At the HSE03 level, CdMg3O4 in P3m1 shows a calculated bandgap energy of 2.4 eV.

At the GGA-PBEsol level, AuCuHg2Si2 in F222 shows a volume per atom of 18 Å3/atom.